Computed values

Crystal; Symmetry; Case; Theory; Remark; Result; expt.
LaNi2Ga2; I4/mmm; -; MACE-MPA-0 (machine-learned potential); doubtful: the cell is unstable against strain in DFT; "elastic constant C11 117.0 GPa; elastic constant C12 38.09 GPa; elastic constant C13 58.80 GPa; elastic constant C33 102.2 GPa; elastic constant C44 -5.75 GPa"; -
TiMoNbIr; F-43m; -; r²SCAN; -; "electron-phonon coupling constant λ 0.416; electrons' mean free path at 300 K 8.570 nm"; -
Ca2SrHf2O7; I4/mmm; -; r²SCAN; -; formation energy -3.48 eV per atom; -
WSe3 (tungsten triselenide); Pm-3m; +2.4% (001) biaxial strain, out-of-plane dimension fixed; vdW-DF-cx; doubtful; energy relative to the unstrained cell 18.57 meV/atom; -
Eu3Bi2; P-3m1; -; TASK; -; calculated band gap 0.00 eV; -
TiAl5; C2/m; -; EAM (force field); -; volume 17.0 Å³ per atom; -
Cd3In2O6; R3m; -; HSE06; -; calculated smallest direct gap 1.401 eV; -
wurtzite magnesium selenide; P6_3mc; -1.2% (10-10) biaxial strain; WC; -; calculated band gap 2.49 eV; unstrained MgSe (zinc blende, F-43m): band gap = 4.05 eV (300 K)
LaY3Rh4; Cm; -; N12; -; volume 21.2 Å³ per atom; -
VWSb4; Cm; -; r²SCAN; -; lowest optical phonon at the zone centre (negative if imaginary) 93.21 cm⁻¹; -
BeInAlSe2S2; C2; -; LDA; -; "hole mass (harmonic mean over directions) 0.474 m_e; energy of mixing from BeInAlSe4 and BeInAlS4 in the I-4 structure 4.165 meV/atom"; -
AcZn2VN4; I-42m; +2% uniaxial strain along [001]; PBEsol; -; "energy relative to the unstrained cell 1.216 meV/atom; uniaxial stress, positive in tension 1.453 GPa"; -
CoRh3Sn8; P422; -; PBEsol; -; density of states within about 0.4 eV of the Fermi level 0.438 states/eV per atom; -
Ti2NbSn; Ama2; -; PBEsol; -; elastic Debye temperature 279.6 K; -
MgZnS2; Pmc21; -; DSH; -; calculated band gap 4.62 eV; -
Na3InP2O8; C2/m; -; r²SCAN; -; mean electron effective mass 0.52 electron masses; -
Mn4Pd3Cu; P4/mmm; -; PBEsol; not the ground state; largest spin moment on one atom 3.950 μB; -
LaFeGe3; I4mm; -2.25% (001) biaxial strain; MS0; -; "density of states within about 0.2 eV of the Fermi level 0.418 states/eV per atom; energy relative to the unstrained cell 13.57 meV/atom; mean in-plane stress, positive in tension -5.319 GPa"; -
CaPb3F8; Pm-3m; -; HSE06+BSE; -; "binding energy of the lowest direct exciton 0.991 eV; energy of the lowest bright exciton 4.794 eV; refractive index at 589 nm with excitons 1.945"; -
Ti2AlN; R-3m; -; PBEsol; -; calculated band gap 0.00 eV; Ti2AlN (MAX phase, P63/mmc): band gap = 0 eV (a metal, no gap)
Ni5CuAl4; P4/mmm; -; PET-OMat-S (machine-learned potential); -; volume 11.8 Å³ per atom; -
VP2 (vanadium diphosphide); C2/m; uniaxial strain ε = +1.6% along [001]; PBEsol+DMFT; -; "largest lasting moment of a d shell in the paramagnet 0.076 μB; largest instantaneous moment of a d shell 1.793 μB; mass enhancement of the quasiparticles 1.162"; -
CaN2; I4/mmm; -; PBEsol; -; "density of states within about 0.2 eV of the Fermi level 0.431 states/eV per atom; mean Fermi velocity 5.654 10⁵ m/s; shear modulus (Hill average) 43.62 GPa; Young's modulus (Hill average) 113.0 GPa; elastic constant C11 125.1 GPa; elastic constant C12 71.92 GPa"; -
Na3AuO; Pm-3m; +1% biaxial strain in the (001) plane; PBEsol on HSE06 bands with spin–orbit coupling; -; "electron mobility at 300 K (mean over directions) 134.1 cm²/(V s); electron mobility at 300 K (in the strained plane, on average) 138.0 cm²/(V s); electron mobility at 300 K (normal to the strained plane) 126.3 cm²/(V s); hole mobility at 300 K (mean over directions) 21.59 cm²/(V s); hole mobility at 300 K (in the strained plane, on average) 22.62 cm²/(V s); hole mobility at 300 K (normal to the strained plane) 19.53 cm²/(V s)"; -
SrMoF6; P312; -0.8% (11-20) biaxial strain; r²SCAN; -; "largest spin moment on one atom 1.278 μB; energy relative to the unstrained cell 0.174 meV/atom; mean in-plane stress, positive in tension -0.203 GPa"; -
Cs2LaBiS4; P2/m; -; HSE06; -; calculated band gap 2.53 eV; -
GaBAs2; P-4m2; -; HSE06; -; calculated smallest direct gap 1.406 eV; -
Ni4Ag; R-3m; -; PET-OMat-S (machine-learned potential); -; formation energy 0.17 eV per atom; -
CuAgGaBO4; I-4; -; PBEsol; -; "density of states within about 0.4 eV of the Fermi level 0.456 states/eV per atom; highest zone-centre vibration of the computed cell 864.8 cm⁻¹"; -
EuCa3Zn2; P4mm; -; PBEsol+U+SOC; -; net magnetic moment 1.21 μB per atom; -
Be2SnSiAs4; I-4; -; PBEsol; -; "hole mass (harmonic mean over directions) 0.184 m_e; shear modulus (Hill average) 48.89 GPa; Young's modulus (Hill average) 120.1 GPa; elastic constant C11 121.6 GPa; elastic constant C12 51.13 GPa"; -
TaIrGa5; P4/mmm; -; LDA; doubtful; density of states within about 0.2 eV of the Fermi level 0.413 states/eV per atom; -